First-principles data

## Ge2SiC (space group R3m, No. 160)
PBE results
density of states within about 0.4 eV of the Fermi level: 0.113 states/eV per atom

## (11-20)-oriented Al2AsSb surface (space group P3m1, No. 156), 6.3 Å slab
PBE0@PBE results
electron affinity: 4.02 eV

## InN (space group F-43m), (110) surface, 16.1 Å film
PBE+rVV10L results
calculated band gap: 0.24 eV
observed: bulk InN (zincblende, F-43m): band gap 0.61 eV (direct)

## Ti4Pb2CaSrO12 (space group I4/mmm, No. 139)
SevenNet-l3i5 (machine-learned potential) results
energy of formation: -2.70 eV/atom

## Sn3GeC4, 2D slab
PBE results
mean in-plane Young's modulus of the sheet: 106.9 N/m

## (110)-oriented B2 ScMg surface (space group Pm-3m, No. 221), 10.1 Å slab
SevenNet-0 (machine-learned potential) results
surface energy: 0.83 J/m2

## (0001)-oriented SnCu3 surface (space group P63/mmc, No. 194), 4.2 Å slab
r²SCAN+SOC results
remark: doubtful: it includes the strain energy of another functional's geometry
surface energy: 1.06 J/m2

## (010)-oriented MoWNb surface (space group Fmm2, No. 42), 4.5 Å slab
LDA results
surface energy: 3.08 J/m2